Within PBEsol, the (11-20) surface of RhCoNiAl3 (P3m1) (8.2 Å film) is found to have a mean distance to the nearest neighbour of 2.442 Å, a distance between the film's outermost nuclei of 6.421 Å and a shortest distance between two atoms of 2.386 Å.

A (010)-oriented surface of Mg2AgInS4 (Cm) (8.1 Å thick) was studied in HSE06, where its mean distance to the nearest neighbour equals 2.403 Å, its distance between the film's outermost nuclei equals 6.761 Å and its shortest distance between two atoms equals 2.325 Å.

Within r2SCAN, a (110)-oriented surface of Sc3Zn4Al2 (C2/m) (7.7 Å thick) is found to have a mean distance to the nearest neighbour of 2.637 Å, a distance between the film's outermost nuclei of 6.378 Å and a shortest distance between two atoms of 2.480 Å.

Within PBEsol, a thin film exposing the (010) face of RuSnSe (thickness ≈ 9 Å, indices referred to the ordered cell, Te substituted for the outermost Se) is found to have a mean distance to the nearest neighbour of 2.467 Å, a height between the outermost atoms of 8.737 Å and a distance from a replaced site to the nearest atom of the rest of the film of 2.558 Å.

The (010) surface of ZrMnGe (Pnma) (3.7 Å film) was studied in PBEsol, where its mean distance to the nearest neighbour equals 2.568 Å, its distance between the film's outermost nuclei equals 2.270 Å and its shortest distance between two atoms equals 2.532 Å.

A (100)-oriented surface of CeCoSb2 (P4/nmm) (6.5 Å thick) was studied in PBEsol, where its mean distance to the nearest neighbour equals 2.710 Å, its distance between the film's outermost nuclei equals 4.419 Å and its shortest distance between two atoms equals 2.438 Å.

Within HSE06, a (11-20)-oriented surface of CdHgZn3Te5 (R3m) (6.6 Å thick) is found to have a mean distance to the nearest neighbour of 2.668 Å, a distance between the film's outermost nuclei of 5.108 Å and a shortest distance between two atoms of 2.595 Å.

The (101) surface of ThCr2Si2-type BaRu2As2 (I4/mmm) (3.9 Å film) was studied in r2SCAN, where its mean distance to the nearest neighbour equals 2.589 Å, its distance between the film's outermost nuclei equals 2.846 Å and its shortest distance between two atoms equals 2.345 Å.

Within r2SCAN, a (010)-oriented surface of Zr2NiCu (P21/m) (4.1 Å thick) is found to have a mean distance to the nearest neighbour of 2.493 Å, a distance between the film's outermost nuclei of 2.144 Å and a shortest distance between two atoms of 2.450 Å.

Within r2SCAN, a (100)-oriented surface of W5Mo (C2/m) (14.2 Å thick) is found to have a mean distance to the nearest neighbour of 2.684 Å, a distance between the film's outermost nuclei of 12.39 Å and a shortest distance between two atoms of 2.594 Å.

Within r2SCAN+D3(BJ), a 2D form of WMoVSe6 (Cm) (2-layer slab) is found to have a mean distance to the nearest neighbour of 2.500 Å, a height between the outermost atoms of 9.837 Å and a mean spacing of the layers of 6.450 Å.

Within r2SCAN, a (101)-oriented surface of V8W (I4/mmm) (11.3 Å thick) is found to have a mean distance to the nearest neighbour of 2.485 Å, a distance between the film's outermost nuclei of 10.01 Å and a shortest distance between two atoms of 2.379 Å.